crystal  space group  case  theory  remark  result
bare amorphous InGaZnO4  -  surface O atom (bonded to Ga and In, and to Si of the adsorbate; 0.1 Å below the adsorbate-free surface's top heavy atom) beside intact adsorbed trisilylamine, coverage 0.86 per nm²  r2SCAN on r2SCAN+rVV10 geometries  one small patch, and a learned potential made the glass; at best metastable, as a reacted form is lower  ground-state q_Bader(O) -1.38 e; final-state partial charge on O from Bader analysis, including the charge of the core hole -0.85 e
bulk solid SnF₄  I4/mmm  etch reaction SnF4(s) + H(Me2amd)(g) → SnF3(Me2amd)(g) + HF(g) (Me2amd = N,N'-dimethylacetamidinate)  RPBE//r2SCAN+rVV10  only r2SCAN+rVV10 has a lab check's verdict  energy change of the overall reaction per etched atom -0.11 eV
gaseous GaMe3(PMe3)  -  name: trimethyl(trimethylphosphine)gallium  ωB97M-V//ωB97X-D3(BJ)  -  C 2p character of the orbital vacated on vertical ionization 75 %; Ga 4p character of the orbital vacated on vertical ionization 11 %; H 1s character of the orbital vacated on vertical ionization 7 %; C 2s character of the orbital vacated on vertical ionization 5 %; root-mean-square (RMS) radius of the orbital from which the electron is removed in vertical ionization 1.9 angstrom
Y,Ta-codoped polar orthorhombic HfO₂ (Pca2₁) with 6.25% Y and 6.25% Ta on the cation sites  -  (001) film at -2% biaxial strain, one quasi-random Hf28Y2Ta2O64 cell  r2SCAN+rVV10  -  density ρ 10.502 g/cc; effective polar phonon frequency ω_eff 326 cm-1
wurtzite AlN with Mg on 16.7% of the cation sites and Hf on 16.7% of the cation sites  -  (0001) film at 0% biaxial strain, one quasi-random Al32Mg8Hf8N48 cell  r²SCAN  the same calculation in r2SCAN+rVV10 missed its lab check  optical dielectric constant normal to the c-axis 4.74; out-of-plane optical dielectric constant (parallel to c) 4.99
wurtzite GaN (0001) slab model (space group P63mc, 6 cation layers, no substrate)  -  2×2 cell, with 3 × (F⁻ added on the positive face and H⁺ added on the negative face) per 35 Å² cell  r2SCAN+rVV10  not checked against measurements  mean bond length in cation plane 1 from the P+ surface 1.981 angstrom; mean bond length in cation plane 2 from the P+ surface 1.950 angstrom; mean bond length in cation plane 3 from the P+ surface 1.948 angstrom; mean bond length in cation plane 4 from the P+ surface 1.948 angstrom; mean bond length in cation plane 5 from the P+ surface 1.949 angstrom; mean bond length in cation plane 6 from the P+ surface 1.937 angstrom
CFBr₂⁻ formation by electron attachment to gas-phase CFBr₂I with loss of a neutral iodine atom  -  -  ωB97M-V//ωB97X-D3(BJ)  not checked against measurements  minimum energy thermochemically required for the reaction at 0 K -0.52 eV
dimerized (100) face of Si₀.₅Ge₀.₅ (2×1 reconstruction, every dimer atom singly H-terminated)  -  reaction Ge-H* + Hf(NMe2)4 → Ge-Hf(NMe2)3* + HNMe2 (Hf(NMe2)4 = tetrakis(dimethylamido)hafnium), 1.22 nm² cell  r2SCAN+rVV10  one random arrangement of the alloy  d_TS(H–N) of the bond formed in the reaction 1.43 angstrom; d_TS(Hf–Ge) of the bond formed in the reaction 4.36 angstrom; d_TS(Ge–H) of the bond cleaved in the reaction 1.76 angstrom; d_TS(Hf–N) of the bond cleaved in the reaction 2.13 angstrom; lower bound for the imaginary normal-mode frequency of the first-order saddle point 797 cm-1; zero-point energy correction to the transition-state energy relative to the separated reactants 0.02 eV
α-cristobalite SiO₂(101) surface with 4.9 single silanol groups per nm²  -  O atom (in C6H19BHfN3O2; bonded to H and B; accepting an H bond from O) of the adsorbed product of the step B-O-H* + Hf(NMe2)4 → B-O-Hf(NMe2)3* + HNMe2 (earlier: BCl3 binds at O-H and loses Cl as HCl, then H2O replaces the grafted group's Cl with OH, releasing HCl (twice)), coverage 0.61 per nm²  r2SCAN on r2SCAN+rVV10 geometries  the product may have lower forms  ground-state q_Bader(O) -1.41 e; final-state partial charge on O from Bader analysis, including the charge of the core hole -0.84 e; screening electrons gained by the adsorbate with the core hole (Bader count, which overstates charge transfer) 0.13
a-InZnO (In:Zn = 5:1)  -  In atom (neighbours O at 2.01, 2.07, 2.08 and 2.13 Å; nearest metal In at 3.19 Å; 2.87 Å from the defect) at an O vacancy (charge +1; the missing O was bonded to 3 In and 1 Zn; nearest metals In at 1.7 Å, Zn at 2.4 Å, In at 2.7 Å, In at 2.9 Å and In at 2.9 Å)  r²SCAN  not checked against measurements; a learned potential made the glass; it may ionize in a larger cell; this method's Ga and In couplings were 30 to 70% too small in two measured radicals; the isotropic part lacks core polarization; this form is never the stable one in HSE06  isotropic part of the ¹¹⁵In hyperfine tensor 190 MHz; smallest-magnitude principal value of the ¹¹⁵In hyperfine tensor 189 MHz; ¹¹⁵In HFCC (intermediate-magnitude principal component) 190 MHz; ¹¹⁵In HFCC (largest-magnitude principal component) 192 MHz
a free-standing (101) film of 6 cation layers cut from tetragonal (P42/nmc) HfO2  -  indexed on a 3.6 × 3.6 × 5.2 Å cell, bare, doped with 1 Ca for Hf and 1 O vacancy per 45 Å² cell, dopants in the second cation layer  r2SCAN+rVV10  this method missed its lab check; the doped film is only metastable; the doped film is only metastable with the dopants in the middle  segregation energy from the film's middle (negative if favorable) -0.821 eV per Ca
gaseous ScCl2I  -  -  ωB97X-D3(BJ)  -  dipole moment μ 0.21 D
freestanding HfO₂ membrane with (1̄11) faces and 5 cation layers, derived from the monoclinic P21/c polymorph  -  with 1 H2O taken up on each face per 44 Å² cell  r2SCAN+rVV10  not checked against measurements; sensitive to the arrangement of H  abs. face-to-face vacuum-level offset 0.00 eV; ionisation potential shift relative to the clean slab (measured from the bulk valence band maximum, averaged over the two faces) -0.83 eV
amorphous phase of In-Ga-Zn-O with 2:1:2 cation stoichiometry  -  O atom (neighbours Ga at 1.85 Å (which has 4 O), Zn at 1.91 Å (4 O), Zn at 2.05 Å (5 O), Zn at 2.08 Å (5 O)), defect-free, quenched sample 3, 1 eV broadening, energy scale calibrated to ZnO's measured peak  r2SCAN with half a core hole  such values missed their lab check; a learned potential made the glass  E_onset (O K-edge, σ = 0.25 Mb) 533.02 eV; center of gravity of the O K-edge absorption from 528 to 548 eV 539.02 eV; position of the 1st of 2 absorption peaks at the O K edge 535.5 eV; O K-edge XAS peak position (peak 2 of 2) 542.1 eV
Nb at the Σ17 (530)[001] symmetric tilt grain boundary in bcc Mo  -  substituting on the most open Mo site, one solute atom per 0.87 nm²  r²SCAN  this method missed its lab check  segregation energy relative to a substitutional site in bulk Mo (negative = favorable segregation) -0.21 eV
hydroxylated monoclinic ZrO2(-111), with 4.5 bridging OH per nm², carrying the product of O-H* + MoO2Cl2 → O-MoO2Cl* + HCl  -  reaction MoO2Cl* + H2 → (MoO2Cl·H2)* (with its H-H bond parted), 1.33 nm² cell, gas at 10 Pa  transition-state theory on ωB97M-V//r2SCAN+rVV10  not checked against measurements; the precursor's own reaction is doubtful; with estimated vibrations  log10 of the first-order rate constant for reaction of the adsorbed species, in s⁻¹, at 250 °C -6.9
gaseous MgBr(OH)  -  name: bromo(hydroxo)magnesium  binary-encounter-Bethe (BEB) theory on Hartree-Fock orbitals with an ωB97M-V threshold  not checked against measurements  Maxwellian-averaged ionization rate coefficient at an electron temperature of 2 eV 2.7e-16 m³/s; Maxwellian-averaged ionization rate coefficient at an electron temperature of 3 eV 2.3e-15 m³/s; Maxwellian-averaged ionization rate coefficient at an electron temperature of 5 eV 1.4e-14 m³/s; Maxwellian-averaged ionization rate coefficient at an electron temperature of 10 eV 6.8e-14 m³/s
wurtzite AlN  P63mc  Ru on Al's site, net spin 1 μB at charge +2 and 0 μB at charge +1  DD-r2SCAN + one-dimensional multiphonon theory with HSE06 coupling  from an extrapolated curve; other routes probably dominate; such values missed their lab check badly, and real capture can be far faster  σ_p (direct multiphonon, 300 K, q = +1) 2.7e-23 cm²
the reaction Si2H6* → 2 SiH3* on Si-terminated C54-TiSi2(111) precovered with 8.8 Si per nm²  -  1.36 nm² cell  rev-vdW-DF2  this method missed its lab check on clean surfaces' barriers  energy barrier for the surface reaction from the adsorbed initial state 0.90 eV; reverse activation barrier from the separately adsorbed products 1.77 eV; apparent activation energy relative to the gas-phase reactant 0.54 eV
bare NiO(100)  -  reaction Ni* + Ga(CH3)3(g) → [1 Ga in Ni's place, with 1 CH3 adsorbed]* + Ni(CH3)2(g) at a top Ni atom (originally bonded to 5 O), 1.38 nm² cell  HSE06-D3(BJ)//r2SCAN+rVV10  not checked against measurements; another spin state is close in energy  reaction energy ΔE of the surface conversion 1.46 eV
gas-phase ion-pair formation e⁻ + Ge(OH)(dmamp) → Ge(OH)⁻ + dmamp⁺ (rearranged) + e⁻  -  dmamp: 1-dimethylamino-2-methyl-2-propoxo  B2GP-PLYP-D3(BJ)//ωB97X-D3(BJ)  not checked against measurements  minimum energy thermochemically required for the reaction at 0 K 8.69 eV
reaction Ir(acac)3* → Ir(CH3C(O)CC(CH3)O)(acac)2* + H* on Ir(111) precovered with 23.6 B per nm²  -  1.61 nm² cell, acac: acetylacetonate  harmonic transition-state theory on r2SCAN+rVV10//rev-vdW-DF2  the same calculation in rev-vdW-DF2 missed its lab check on clean surfaces' barriers; the surface itself rearranges; the layer rearranges into a higher form than its reference, and a lower one may exist; the search may have missed a lower arrangement of the layer  log10 of the reverse reaction rate per site in s⁻¹ at unit coverages and 300 °C -27.4
O on N's site in a stack of amorphous SiO2 between TaN(001) electrodes with 4.0 more O per nm²  -  3.5 Å inside the electrode from interface 2, at a site bonded to 6 Ta, 8.0×10¹³ per cm²  r²SCAN  one site in one model; the defect moves or rebonds away from this site  d_min of the O atom (bond to Ta) 1.95 angstrom; QTAIM atomic charge of O -1.31 e
the gas-phase dissociative ionization e⁻ + SiCl(NMe2)2 → Si(NMe2)2 + Cl⁺ + 2 e⁻  -  -  ωB97M-V//ωB97X-D3(BJ)  not checked against measurements  minimum energy thermochemically required for the reaction at 0 K 15.79 eV
bare W(110)  -  reaction Mo(PhEt)2 → C16H19Mo* + H* (by C-H scission; Mo(PhEt)2 = bis(ethylbenzene)molybdenum) at a full inhibitor layer of acetylacetone (enol) (bound by Hacac → C5H7O2* + ½ H2; 2.7 per nm²), 1.48 nm² cell  optB88-vdW//r2SCAN+rVV10  not checked against measurements  reaction energy before product desorption, relative to the separated reactants 0.74 eV
fragmentation of a free GeBr molecule into Ge⁺ + Br⁻ by inelastic electron scattering  -  -  PBE0-D3(BJ)//ωB97X-D3(BJ)  not checked against measurements  minimum energy thermochemically required for the reaction at 0 K 8.14 eV
Si(100)-(2×1) slab with one OH at the same end of every dimer in a row and one H at the opposite end  -  C atom (in C12H33HfN4; bonded to 3 H and C; C-C 1.51 Å) of reacted Hf(NEtMe)4 (turned into C12H33HfN4 (with H from the slab, on O)), coverage 0.42 per nm²  PBEsol ΔSCF on r2SCAN+rVV10 geometries  not checked against measurements; other products may be lower  C 1s CLS (ref.: C bonded to 3 H and 1 C in gaseous Hf(NMeEt)4) -0.44 eV
near-interface oxygen vacancy in a-HfO₂/a-In₂O₃  -  0.7 Å into the amorphous HfO2 from interface 2, total charge 0, reaction: the O vacancy + H2 → 2 H on its cations  HSE06  one path at one site in one model; the H2 is bound to the site; may include a change elsewhere in the stack; not checked against measurements  TS energy referenced to the separated reactants, neutral site and gas-phase H₂ 0.85 eV; energy of the final state with respect to the neutral site plus free H₂ -0.21 eV
Mg-Zr co-doped wurtzite AlN with 16.7% Mg and 16.7% Zr on the cation sites  -  (0001) film at -1% biaxial strain, one quasi-random Al32Mg8Zr8N48 cell, single domain  LDA  the same calculation in r2SCAN+rVV10 missed its lab check  d33,f along the film normal 9.38 pm/V
interstitial C near the interface of SiO2 on 4H-SiC(11-20)  -  0.9 Å into the amorphous SiO2 from interface 1, bonded to 1 C + 2 Si at charge +2, bonded to 1 C + 2 Si at charge -2, Fermi level at the VBM of 4H-SiC, against graphite  HSE06  one site in one model; includes a wider rearrangement of the stack; not checked against measurements  formation energy (q = 0) 4.19 eV
CH3C(O)CHCCH2 adsorbed on Si-terminated IrSi(011) (axes b < a < c)  -  -  optB88-vdW//rev-vdW-DF2  the same calculation in rev-vdW-DF2 missed its lab check on binding energies  adsorption free energy in the harmonic approximation at 200 °C and 10 Pa -1.27 eV; adsorption free energy in the harmonic approximation at 300 °C and 10 Pa -0.94 eV; adsorption free energy in the harmonic approximation at 400 °C and 10 Pa -0.62 eV
clean Ru(0001) vs. β-Si₃N₄(0001) (6.0 OH/nm², 6.0 NH/nm²)  -  initial uptake of tricarbonyl(trimethylenemethane)ruthenium after the inhibitor acetic acid (100 Pa; a full layer wherever it stays), precursor at 10 Pa  transition-state theory on r2SCAN+rVV10 (no better than guessing on published processes)  this method missed its lab check on sticking probabilities; first steps on ideal surfaces, not a film's selectivity; the slab has a lower form; this approach missed its lab check on selectivity; uptake on Ru(0001) is rough; uptake on hydroxylated Si3N4 may be too low  orders of magnitude in uptake-rate ratio, Ru(0001) over hydroxylated Si₃N₄, at 150 °C -14.4; orders of magnitude in uptake-rate ratio, Ru(0001) over hydroxylated Si₃N₄, at 250 °C -10.8